DFT results

Compound & Functional & Remark & k_hop per path along the easiest direction (T = 25 °C) [s⁻¹] & k_hop per path along the easiest direction (T = 100 °C) [s⁻¹] & k_hop per path along the easiest direction (T = 250 °C) [s⁻¹] & k_hop per path along the easiest direction (T = 400 °C) [s⁻¹] \\
\hline
single Co adatom on the Cu_0.75Ru_0.25 top layer of Cu(111) & transition-state theory on RPBE with PBEsol's prefactor & not checked against measurements; the slab's magnetism may be an artefact; the added element's arrangement is assumed & 24 & 4000 & 1.3e+06 & 3.3e+07 \\